Calculated properties

Formula	Case	Functional	Remark	¹⁷O quadrupole coupling constant (C_Q) [MHz]
amorphous InGaZnO4 (cooled at 270 K/ps)	O atom (bonded to 2 Ga and 1 Zn at 1.79 to 2.01 Å), defect-free, quenched sample 2	LAK on r2SCAN geometries	such values missed their lab check; a learned potential made the glass; the sign means little, as η is near 1	4.70